Calculated properties

(100)-oriented monoclinic YSc₃In₂N₆ surface (C2/m, No. 12), 9.8 Å thick film; LDA (remark: doubtful: it includes the strain energy of another functional's geometry); surface energy: 2.42 J/m²
orthorhombic GeSi₂ (Imm2, No. 44), neutral Ge antisite on the Si site (Ge_Si) (next to 4 Si), 30-atom simulation cell, Si-rich chemical potentials; LDA (remark: doubtful: it includes the strain energy of another functional's geometry); formation energy: -0.01 eV
(110)-oriented cubic CsRb surface (Pm-3m, No. 221), 12.2 Å thick film; PBE; work function: 2.15 eV
LaMnAs, (100) film, about 8 Å thick (on the ordered crystal's own axes); PBE; density of states within about 0.2 eV of the Fermi level: 0.848 states/eV per atom; spin polarisation near the Fermi level: -23.64 %; largest spin moment on one atom: 2.109 μB
In2GaN3 (P3m1), (11-20) surface, 5.1 Å film; PBE+D3(BJ); ionization energy: 5.09 eV
orthorhombic MoW₂VS₈ (Pmm2, No. 25); PBE+D3(BJ); density of states within about 0.4 eV of the Fermi level: 0.236 states/eV per atom; energy of mixing from W3VS8 and Mo3VS8 in the Pmm2 structure: -1.531 meV/atom
monoclinic GeSi₃O₈ (P2/m, No. 10), neutral vacant Si site (Vac_Si) (site 1 of 2), 48-atom simulation cell, with respect to the elemental phases; PBE; formation energy: 13.57 eV
monoclinic SbPO₄ (P2₁/m, No. 11), Si replacing P (Si_P), substituted fraction x = 1/4; vdW-DF2 (remark: doubtful: it includes the strain energy of another functional's geometry); substitution energy: 0.19 eV
orthorhombic NiB (Pnma, No. 62); PBEsol; formation energy: -0.30 eV per atom; vs lab value: NiB (orthorhombic, Cmcm): formation enthalpy = -46.4 kJ/mol (298 K)
4H-SiC (P63mc), (10-10) surface, 10.7 Å film, hydrogen-capped; PET-OMat-S (machine-learned potential); surface energy relative to the bulk and H2 molecules: -0.168 J/m²
(001)-oriented monoclinic Co₂GaAs surface (P2₁, No. 4), 4.7 Å thick film; SevenNet-l3i5 (machine-learned potential); surface energy: 0.92 J/m²
(001)-oriented rutile SnO₂ surface (P4₂/mnm, No. 136), 8.0 Å thick film; PBEsol; electron affinity: 5.92 eV; vs lab value: SnO2 (P42/mnm): electron affinity = 4.8 eV
(001)-oriented monoclinic BaNi₂As₂ surface (C2/m, No. 12), 7.8 Å thick film; PBEsol; surface energy: 0.73 J/m²
Mg4AsBr3Cl2 (P31m), Se substituting for Br, 1 in 9; HSE06@PBE (remark: doubtful); calculated widest gap near the Fermi level: 1.464 eV
InGaSSe (R3m), sheet, 3 layers; LDA (remark: doubtful); ionization energy: 6.17 eV
tetragonal Sr₂SeS (P4/mmm, No. 123), Sb replacing Se (Sb_Se), substituted fraction x = 1/8; r2SCAN; calculated widest gap near the Fermi level: 1.897 eV; calculated gap between filled and empty levels: 0.000 eV
(0001)-oriented h-MgO surface (P6₃/mmc, No. 194), 6.3 Å thick film; r2SCAN (remark: doubtful: it includes the strain energy of another functional's geometry); surface energy: 1.02 J/m²; vs lab value: MgO (Fm-3m): surface energy = 1.2 J/m² (experimental)
monoclinic Sb₂SSeTe (Pm, No. 6), sheet, 3-layer; PBE+D3(BJ); mean distance to the nearest neighbour: 2.761 Å; height between the outermost atoms: 26.42 Å; mean spacing of the layers: 9.573 Å
cubic Fe (Fm-3m, No. 225); r2SCAN (remark: doubtful); density of states within about 0.4 eV of the Fermi level: 1.618 states/eV per atom
monoclinic AlInGa₂Zn₂O₈ (Pm, No. 6); PBE; electron effective mass: 0.23 electron masses
ZnSiN2 (R3m), (11-20) surface, 7.7 Å film; PW91; ionization energy: 5.42 eV
(11-20)-oriented rhombohedral Hg₂Mg₃S₄Se surface (R3m, No. 160), 6.2 Å thick film; PBEsol; calculated smallest direct gap: 1.718 eV
(001)-oriented orthorhombic Sc₂AlN₃ surface (Immm, No. 71), 4.6 Å thick film; PET-OMat-S (machine-learned potential); surface energy: 2.80 J/m²
trigonal Mg₃P₂ (P-3m1, No. 164); PBE; calculated band gap: 1.20 eV; vs lab value: Mg3P2 (Ia-3): band gap = 1.6 eV (approximate value)